At the DFT-r2SCAN level, rhombohedral InAlPAs (R3m) (biaxially strained by -1% in the (0001) plane) shows a computed band gap of 1.64 eV.